First-principles data

a-HfO$_2$ slab with 6.7 surface OH per nm², reaction [C2H5O]* + HfCp(NMe2)3 → NMe2* + [C2H5O]Hf(C5H5)(NMe2)2 (HfCp(NMe2)3 = (cyclopentadienyl)tris(dimethylamido)hafnium) at a full inhibitor layer of ethanol (bound by EtOH + OH* → C2H5O* + H2O; 5.9 per nm²), less one molecule per cell,, 10 Pa gas pressure, 1.19 nm² cell | transition-state theory on HSE06-D3(BJ)//r²SCAN+rVV10 (remark: not checked against measurements; a higher saddle may lie on the way; from a constrained structure, not a true saddle; in the adsorbed product the ligand only bridges to the surface; one patch of a glass that a learned potential made; other bonds change too; the constraint may raise the top; the separated products may be too high; with estimated vibrations) | log10 of the net turnover frequency in s⁻¹ at 150 °C, neglecting competing reactions -31.9 | log10 of the net turnover frequency in s⁻¹ at 250 °C, neglecting competing reactions -27.2 | log10 of the net turnover frequency in s⁻¹ at 350 °C, neglecting competing reactions -24.0
OSG (SiCOH) with a Si-CH$_2$-Si to Si-O-Si ratio of 1:3 (Si$_{32}$C$_{16}$O$_{48}$H$_{32}$ cell), reaction Si-O + HBr → Si-Br + H-O of one molecule with one Si-O bond, at one 1.62 Å bond picked for a low product, with the attacked Si bonded to 4 O, and the leaving O to 2 Si at an angle of 131° to the bond, with the molecule beside it, before it reacts | r²SCAN+rVV10 (remark: the glass is a bond-switching model) | separation between the Si under attack and the departing O 1.62 Å | separation between the Si under attack and the incoming molecule's Br 5.07 Å | r(Br_mol···H_transferred) 1.44 Å | internuclear distance r from the migrating H to the leaving-group O 5.99 Å
amorphous InGaZnO$_4$, Zn atom (bonded to 3 O and 1 H; to 4 O without the defect; 1.75 Å from the defect) at an O vacancy holding one H (charge -1; as H on metal; the missing O was bonded to 1 In and 3 Zn; nearest metals Zn at 1.7 Å, Zn at 1.9 Å, Zn at 2.6 Å, In at 3.1 Å and Ga at 3.3 Å) | r2SCAN (remark: not checked against measurements; a learned potential made the glass; metals trap two of the electrons, and in HSE06 such forms are almost never as stable as charge +1; without the cell's charged background, about 0.2 eV higher per unit of positive charge; with the core hole its sign may differ) | Zn 1s BE shift (initial state only) vs. mean Zn BE of the defect-free film 0.44 eV | Zn 1s binding energy shift in the initial-state approximation, relative to the same atom without the defect 0.49 eV
bare Mo(110) slab, HfCl4 adsorbed on a full inhibitor layer of acetic acid (bound by AcOH → C2H3O* + O* + ½ H2; 3.9 per nm²), in-plane cell area 1.54 nm² | rev-vdW-DF2//r²SCAN+rVV10 (remark: not checked against measurements) | energy of molecular adsorption, with negative values meaning bound -1.43 eV
hydroxylated wurtzite ZnO(0001), OH_br density = 5.6 nm⁻² (br = bridging), reaction O-H* + Sn(iPr)(NMe2)3 → O-Sn(iPr)(NMe2)2* + HNMe2 (first ligand exchange), in-plane supercell area 1.08 nm² | RPBE//r²SCAN+rVV10 (remark: not checked against measurements; the polar slab has an unscreened field) | adsorption energy prior to reaction, negative for binding 0.65 eV | reaction energy ΔE, separated reactants → separated products -0.29 eV | energy of the separated products relative to the separated reactants, at the best site found 0.14 eV | reaction energy ΔE, separated reactants → adsorbed products (before desorption) 0.17 eV | energy of desorption of the gaseous product -0.45 eV
CH3C(O)CCHC(CCH)CH(CH)CH2 adsorbed on Ru(10-15) | r²SCAN+rVV10//rev-vdW-DF2 (remark: the same calculation in rev-vdW-DF2 missed its lab check) | formation energy taking CH$_4$(g), H$_2$O(g) and H$_2$(g) as reference states 9.29 eV
gas-phase reaction InH2(NiPr2) → InH3 + iPrN=CMe2 | CCSD(T)//PBE0-D3(BJ) (remark: not checked against measurements) | ΔH‡ (298 K), one step 122.3 kJ/mol
a-SiO$_2$ slab with 4.1 surface OH per nm², reaction OH* + benzotriazole → C6H4N3* + H2O, in-plane cell area 1.45 nm² | ωB97M-V//r²SCAN+rVV10 (remark: not checked against measurements; one patch of a glass that a learned potential made; the slab has a lower form) | energy of the adsorbed products relative to the separated reactants -0.37 eV | overall reaction energy, separated reactants to separated products 0.19 eV | energy required to desorb the gaseous product 0.56 eV
bare Ru(0001) vs. methylated a-SiO$_2$ as a SiOCH model (2.8 nm⁻² Si-CH$_3$, 1.4 nm⁻² OH), initial uptake of bis(ethylcyclopentadienyl)ruthenium after the inhibitor trimethoxy(propyl)silane (100 Pa; a layer with a one-molecule gap in each cell wherever it stays), precursor partial pressure 10 Pa | transition-state theory on optB88-vdW//r²SCAN+rVV10 (no better than guessing on published processes) (remark: r2SCAN+rVV10 missed its lab check on sticking probabilities; first steps on ideal surfaces, not a film's selectivity; one patch of a glass that a learned potential made; the limits are for a further step that takes 1 s or no time; the slab may have a lower form; this approach missed its lab check on selectivity; uptake on SiOCH may be too high) | lower limit of log10 of the uptake-rate ratio Ru(0001)/SiOCH at 150 °C 14.4 | upper bound on log10 of the uptake-rate ratio, Ru(0001) to SiOCH, at 150 °C 18.1
ScGe2 (Cmcm) | HSE06 (remark: not checked against measurements) | product of bulk resistivity and electron mean free path for current along a, with constant mean free path 12.9 ×10⁻¹⁶ Ω m² | ρ₀λ product along b (constant mean free path approximation) 19.4 ×10⁻¹⁶ Ω m² | ρ₀λ product along c (constant mean free path approximation) 9.54 ×10⁻¹⁶ Ω m² | directionally averaged resistivity–mean free path product, constant-λ approximation 12.8 ×10⁻¹⁶ Ω m²
equilibrium in water between reactants [MoO$_3$(OH)]⁻ + Cl⁻ + H⁺ and products [MoO$_3$Cl]⁻ + H$_2$O | PBE0-D3(BJ)/SMD//B3LYP-D4 with no outer waters and a literature proton hydration energy (remark: not checked against measurements, and ωB97M-V/SMD's mean absolute error on binding constants is 8.1 log units) | log K at 25 °C 8.3
TiN (Fm$\bar{3}$m), B at a vacancy trap on the N sublattice, B in 6-fold Ti coordination | r²SCAN+rVV10 on rescaled r²SCAN geometries (remark: not checked against measurements) | interstitial B–vacancy binding energy without zero-point correction (positive = attractive) 5.93 eV | B–vacancy binding energy (relative to interstitial B, positive for attraction, with r2SCAN ZPE correction) 5.94 eV
the gas-phase dissociative electron attachment e⁻ + PtCl3 → PtCl2 + Cl⁻ | B2GP-PLYP-D3(BJ)//ωB97X-D3(BJ) (remark: not checked against measurements) | thermochemical threshold at 0 K -1.60 eV
unmodified copper (111), ordered monolayer of the phosphonic acid C12H27O3P (R-PO(OH)2 → RPO3* + H2, R = dodecyl), 3.64 × 10¹⁴ molecules/cm², 1 per cell | BEEF-vdW on rev-vdW-DF2 geometries (remark: this kind of calculation missed its lab check; such changes were mostly too negative) | work function change upon coating -0.52 eV
gas-phase reaction IrHF4 → IrF3 + HF | CCSD(T)//PBE0-D3(BJ) (remark: not checked against measurements; spin-orbit coupling is treated only roughly; a ground state's spin is unsure; the program warned about an electronic state) | enthalpy change of the reaction at 298 K 20.6 kJ/mol
InCl$_3$ on clean Ir(111), adsorbed as the whole molecule, 0.98 per square nanometre | rev-vdW-DF2 (remark: the same calculation in r2SCAN+rVV10 missed its lab check; counts from the monomer, though the vapour can be largely dimers; at best metastable, as a reacted form is lower in r2SCAN+rVV10) | adsorption energy (negative if bound) -2.51 eV